a-Ga-Zn-O (cation ratio Ga:Zn = 1:2), Zn atom (neighbours O at 1.92, 1.95, 2.00 and 2.12 Å; nearest metal Zn at 2.77 Å; 5.04 Å from the defect) at an O vacancy (charge +1; the missing O was bonded to 1 Ga and 3 Zn; nearest metals Ga at 2.0 Å, Zn at 2.1 Å, Zn at 2.3 Å, Zn at 2.4 Å and Zn at 3.5 Å) by LAK on r2SCAN geometries (remark: a learned potential made the glass; this form is never the stable one in HSE06) => s contribution to the local spin moment in the PAW sphere 0.004 electrons, p spin population ρp inside the atom's PAW sphere 0.003 electrons, d contribution to the atomic spin moment inside the PAW sphere 0.002 electrons
amorphous phase of In-Ga-Zn-O with 2:2:1 cation stoichiometry, O atom (bonded to 2 Ga and 1 Zn at 1.86 to 2.01 Å) (the higher in coupling of 2 such), defect-free, melt-quenched sample 1 by LAK on r2SCAN geometries (remark: such values missed their lab check; a learned potential made the glass) => electric quadrupole coupling constant C_Q of the O-17 nucleus 5.65 MHz
organosilicate glass (SiCOH) with one methyl group to three Si (modelled as Si30C10O55H30), reaction Si-CH3 + HCl → Si-Cl + CH4 of one molecule with one Si-CH3 bond, at one 1.84 Å bond picked as typical, with the attacked Si bonded to 3 O and 1 C, and the leaving C to 3 H and 1 Si at angles of 107°, 113° and 114° to the bond by transition-state theory on r2SCAN+rVV10 (remark: not checked against measurements; the glass is a bond-switching model; may be several orders of magnitude too high; no tunnelling or back reaction) => lg k at 25 °C (rate constant k in s⁻¹, reactant molecule already beside the bond) -23.6, log₁₀ of the pseudo-first-order rate constant per bond in s⁻¹, in equilibrium with gas at 1 bar and 25 °C -24.0
a-InGaZnO4 at a low density of 4.75 g/cm³, Ga atom (neighbours O at 1.81, 1.85 and 1.87 Å; H at 1.62 Å; nearest metal Zn at 2.71 Å; 1.62 Å from the defect) at an O vacancy holding two H (charge +2; as one H on metal and a hydroxyl; the missing O was bonded to 2 In and 1 Ga; nearest metals Ga at 1.7 Å, In at 2.0 Å, In at 2.3 Å, In at 3.6 Å and Zn at 4.6 Å) by LAK on r2SCAN geometries (remark: such values missed their lab check; a learned potential made the glass) => NQCC C_Q for Ga-71 12.2 MHz, asymmetry ηQ of the quadrupole coupling tensor 0.80
reaction Ru(PhEt)(chd)* → Ru(cyclo[CH2CHCHCHCHCH])(PhEt)* + H* on Ru(10-15), PhEt: ethylbenzene, chd: 1,3-cyclohexadiene by harmonic transition-state theory on optB88-vdW//rev-vdW-DF2 (remark: the same calculation in rev-vdW-DF2 missed its lab check on barriers; a bond is so stretched that an adsorbate may be little more than its pieces) => log10(kf/s⁻¹) at 200 °C 10.8, log10(kf/s⁻¹) at 300 °C 11.2, log10(kf/s⁻¹) at 400 °C 11.5
Si(100)-(2×1), with one H on each dimer atom, reaction BuPO3H2 → O2P(OH)Bu* + H* (by O-H scission, opening one of the surface's Si-Si bonds; BuPO3H2 = butylphosphonic acid), 1.18 nm² cell by r2SCAN+rVV10 (remark: this method missed its lab check on barriers; a lower path may exist) => ETS − EIS, with the adsorbed state as initial state (IS) 1.05 eV, ETS relative to the separated reactants 0.39 eV
gas-phase protolysis Cu(Me-amd) + N2H4 → Cu(NH2NH) + HMe-amd, HMe-amd: N,N'-dimethylacetamidine, Me-amd: N,N'-dimethylacetamidinate by PW6B95-D3(BJ)//ωB97X-D3(BJ) (remark: the same calculation in ωB97M-V missed its lab check on transition metals' reaction enthalpies) => molar reaction enthalpy ΔrH at T = 298 K 65.0 kJ/mol
alpha-quartz SiO2 (space group No. 154), palladium atom occupying a silicon lattice site, total spin moment of 1 μB in the -1 charge state and 0 μB in the -2 charge state, with a metastable structure in the -2 charge state by HISS (remark: a lower state was found) => offset ΔQ of the potential energy curve minima for charge states -1 and -2 7.60 amu^½ Å, maximum atomic displacement between charge states -1 and -2 0.73 Å
wurtzite AlN with Er on 16.7% of the cation sites, stress-free, one quasi-random Al40Er8N48 cell by DFT (PBEsol) => clamped static relative permittivity perpendicular to the c axis 9.39, εzz (static, z ∥ c) at constant strain 11.73
Pca2₁ ZrO2 with 12.5% La on cation sites, compensated by vacancies on 3.12% of O sites, unstressed, one Zr28La4O62 special quasi-random structure, single-domain, long axis labelled 1, positive 3 along the polarization relative to the fluorite parent phase by DFT (PBEsol) (remark: not checked against measurements; the polar phase is strongly distorted) => elastic stiffness C44 63 GPa, elastic stiffness C55 55 GPa, elastic stiffness C66 73 GPa
tetragonal P4mm PbTiO3(001) ferroelectric capacitor with Pt(001) electrodes under short-circuit boundary conditions, 17 cation planes thick, ending in TiO2, fcc Pt strained to fit the film, abrupt single-domain model, with Sn in place of all the outermost cations at its top interface, polarized away from the top interface by RPBE on r2SCAN+rVV10 geometries (remark: not checked against measurements) => n-type Schottky barrier shift at the top interface with respect to the stoichiometric case -0.01 eV
an isolated pair of neutral Al and V atoms, lowest electronic state found, head-on collision, by centre-of-mass energy by scalar-relativistic ωB97M-V (remark: not checked against measurements) => distance of closest approach r0 at E = 1 eV 1.881 Å, distance of closest approach r0 at E = 3 eV 1.721 Å, distance of closest approach r0 at E = 10 eV 1.442 Å, distance of closest approach r0 at E = 30 eV 1.178 Å, distance of closest approach r0 at E = 100 eV 0.914 Å, distance of closest approach r0 at E = 300 eV 0.653 Å
amorphous In-Ga-Zn oxide (In:Ga:Zn = 1:1:2), O atom (bonded to 1 Ga and 2 Zn; 3.94 Å from the defect) at an O vacancy holding one H (charge +1; as H on metal; the missing O was bonded to 2 In and 2 Zn; nearest metals Zn at 1.8 Å, In at 2.1 Å, In at 2.3 Å, Zn at 2.5 Å and In at 3.1 Å) by DFT (r2SCAN) (remark: not checked against measurements; a learned potential made the glass; without the cell's charged background, about 0.2 eV higher per unit of positive charge; with the core hole its sign may differ) => initial-state contribution to the O 1s binding energy shift from the average over O atoms in the defect-free film -0.55 eV, initial-state O 1s core-level shift (CLS) from the same atom's binding energy in the pristine structure -0.04 eV
gas-phase dissociation GaBr3(PMe3)⁻ → GaBr3⁻ + PMe3 by ωB97M-V//ωB97X-D3(BJ) (remark: not checked against measurements) => fragmentation energy at 0 K 0.39 eV
clean monoclinic HfO2(-111) surface, one impact of a neutral 50 eV Ar atom, normal incidence, impact parameters 0.83 Å to O (1.0 Å deep) and 1.46 Å to Hf (1.5 Å deep), slab at 0 K, depth measured from the topmost host atom, positive inward by r2SCAN molecular dynamics (remark: one trajectory, not a mean) => increase in potential energy at t = 0.8 fs -0.03 eV, increase in potential energy at t = 5 fs 0.00 eV, increase in potential energy at t = 9.2 fs 0.46 eV, increase in potential energy at t = 13.4 fs 3.18 eV, increase in potential energy at t = 17.9 fs 11.32 eV, increase in potential energy at t = 23.4 fs 18.26 eV
wurtzite GaN with 8.33% Mg and 8.33% Hf on the cation sublattice, (0001) thin film under 0% biaxial strain, one quasirandom Ga40Mg4Hf4N48 supercell by r2SCAN+rVV10 => mean Born effective charge of N, ⊥ c -2.66 e, mean c-axis Born effective charge of N -2.83 e
the reaction CHNCC* → CCNC* + H* on Al/Co-terminated CoAl(110) by optB88-vdW//rev-vdW-DF2 (remark: the same calculation in rev-vdW-DF2 missed its lab check; the program warned about an electronic state) => Ea from the adsorbed reactant 0.63 eV
CH3CH2CH2_ad → CH3CH2CH_ad + H_ad on δ-Ni2Si (100) (Ni-terminated, axes b < a < c) by rev-vdW-DF2 (remark: not checked against measurements) => surface reaction energy ΔE, each adsorbate in its own cell 0.32 eV
CO on TiN(111) with the next N layer replaced by a full layer of O, molecular adsorption, coverage 1.08 nm⁻² by r2SCAN+rVV10 (remark: an idealized termination) => shortest adsorbate-surface C(ads)···Ti(surf) contact (non-bonded) 3.78 Å, largest C-O bond length change, adsorbed minus free molecule 0.000 Å
wurtzite AlN with Sc on 33.3% of the cation sites, (0001) film at -3% biaxial strain, one quasi-random Al32Sc16N48 cell by DFT-LDA (remark: the same calculation in r2SCAN+rVV10 missed its lab check) => ion-clamped dielectric constant perpendicular to c 5.34, high-frequency relative permittivity ε∞ along c 5.58
gaseous GeHMe3, name: trimethylgermane by binary-encounter-Bethe (BEB) theory on Hartree-Fock orbitals with an ωB97M-V threshold (remark: not checked against measurements) => kiz (Maxwellian, Te = 2 eV) 2.8e-16 m³/s, kiz (Maxwellian, Te = 3 eV) 2.5e-15 m³/s, kiz (Maxwellian, Te = 5 eV) 1.7e-14 m³/s, kiz (Maxwellian, Te = 10 eV) 9.1e-14 m³/s
Cu(H2O)4+ + C2H2N3- = Cu(C2H3N3)(OH) + 3 H2O (in aqueous solution), ligand, in any protonation state: 1,2,4-triazole by PBE0-D3(BJ)/SMD//B3LYP-D4 with 12 explicit outer waters (remark: the same calculation in ωB97M-V/SMD missed its lab check; the method's mean absolute error on like measurements is 2.2 log units) => log K for binding at 25 °C 7.4
a-Ga-Zn-O (cation ratio Ga:Zn = 5:1), Zn atom (neighbours O at 1.90, 1.90 and 2.11 Å; nearest metal Ga at 2.89 Å; 2.04 Å from the defect) at an O vacancy (charge +1; the missing O was bonded to 2 Ga and 1 Zn; nearest metals Ga at 1.8 Å, Zn at 2.0 Å, Ga at 2.7 Å, Ga at 3.2 Å and Ga at 3.7 Å) by DFT (r2SCAN) (remark: not checked against measurements; a learned potential made the glass; the isotropic part lacks core polarization; this form is never the stable one in HSE06) => ⁶⁷Zn isotropic hyperfine parameter A_iso 103 MHz, principal value of A(⁶⁷Zn) with the smallest magnitude 96.0 MHz, ⁶⁷Zn hyperfine principal value (intermediate in magnitude) 99.0 MHz, principal value of A(⁶⁷Zn) with the largest magnitude 114 MHz
layered hexagonal (held flat) Ga0.75Sc0.25N with Y on 12.5% of the cation sites, stress-free, one quasi-random Ga30Sc12Y6N48 cell by r2SCAN+rVV10 => volume per cation 24.56 Å³, unit-cell c/a ratio 1.324